Computed values

Task: estimate the RPBE ΔSCF on r2SCAN+rVV10 geometries result for a surface Al atom (bonded to 6 Ru and 3 Al, and to C and S of the adsorbate; 0.2 Å below the adsorbate-free surface's top heavy atom) beside reacted thiophene (rearranged) on pristine RuAl (110) facet (1.00 nm⁻² coverage) (remark: its lab check passed, but had no case like this; other products may be lower).
Answer: core-level Al 2p3/2 binding-energy shift (relative to the substrate's own line) 0.52 eV

Task: estimate the r2SCAN ΔSCF on r2SCAN+rVV10 geometries result for an Al atom (bonded to 2 C, and to F of the surface) of intact adsorbed AlEt3 on amorphous Al2O3 with 7.2 F atoms/nm² (0.90 nm⁻² coverage) (remark: its lab check passed, but had no case like this; one small patch, and a learned potential made the glass; the surface is metastable, as it has a lower form; partly dissociated, with a bond stretched by over 18%; a bond of the surface opens).
Answer: core-level Al 2p3/2 binding-energy shift (relative to the substrate's own line) -0.82 eV, initial-state part of the Al 2p3/2 shift (relative to the substrate's own line) -0.80 eV and final-state (screening) part of the Al 2p3/2 shift (relative to the substrate's own line) -0.02 eV

Task: estimate the r2SCAN ΔSCF on r2SCAN+rVV10 geometries result for a surface Al atom (bonded to 3 N; 0.9 Å below the adsorbate-free surface's top heavy atom) beside reacted NF3 (split into N (on N) and 3 × F (on Al)) on pristine AlN (10-10) facet (1.08 nm⁻² coverage) (remark: its lab check passed, but had no case like this; other products may be lower).
Answer: core-level Al 2p3/2 binding-energy shift (relative to the substrate's own line) 0.70 eV, initial-state part of the Al 2p3/2 shift (relative to the substrate's own line) 0.55 eV and final-state (screening) part of the Al 2p3/2 shift (relative to the substrate's own line) 0.15 eV

Task: estimate the RPBE ΔSCF on r2SCAN+rVV10 geometries result for a surface Al atom (bonded to 6 Ni and 4 Al, and to I of the adsorbate; 0.1 Å below the adsorbate-free surface's top heavy atom) beside reacted HI (split into I (on Al and Ni) and H (on Ni)) on pristine NiAl (110) facet (1.08 nm⁻² coverage) (remark: its lab check passed, but had no case like this; other products may be lower).
Answer: core-level Al 2p3/2 binding-energy shift (relative to the substrate's own line) 0.54 eV

Task: estimate the r2SCAN ΔSCF on r2SCAN+rVV10 geometries result for an Al atom (in C2H8AlHfO3; bonded to 2 O and 2 C) of the adsorbed product of the step Hf-O-H* + AlMe3 → Hf-O-AlMe2* + CH4 (earlier: HfCl4 binds at O-H and loses Cl as HCl, then H2O replaces the grafted group's Cl with OH, releasing HCl (three times)) on α-cristobalite SiO2(101) with 4.9 Q³ silanols/nm² (0.61 nm⁻² coverage) (remark: not checked against measurements; the product may have lower forms).
Answer: core-level Al 2p3/2 binding-energy shift (relative to Al bonded to 3 C in gaseous AlMe3) -0.51 eV, initial-state part of the Al 2p3/2 shift (relative to Al bonded to 3 C in gaseous AlMe3) 0.25 eV and final-state (screening) part of the Al 2p3/2 shift (relative to Al bonded to 3 C in gaseous AlMe3) -0.76 eV

Q: What does HSE06 ΔSCF on r2SCAN+rVV10 geometries give for an Al atom (bonded to H and 2 C, and to O of the surface) of intact adsorbed AlHMe2 on (OH + H)/Si(100)-(2×1) (one pair per dimer, all OH on one side of the row) (0.85 nm⁻² coverage) (remark: not checked against measurements)?
A: The core-level Al 2p3/2 binding-energy shift (relative to Al bonded to H and 2 C in gaseous AlHMe2) is -2.69 eV.

Task: estimate the PBEsol ΔSCF on r2SCAN+rVV10 geometries result for an Al atom (bonded to O and 2 C, and to N of the surface) of intact adsorbed AlMe2(OiPr) on a-Si3N4 with 4.3 NH2 sites and 4.3 NH sites per nm² of surface (0.86 nm⁻² coverage) (remark: not checked against measurements; one small patch, and a learned potential made the glass; the surface is metastable, as it has a lower form).
Answer: core-level Al 2p3/2 binding-energy shift (relative to Al bonded to O and 2 C in gaseous AlMe2(OiPr)) -2.64 eV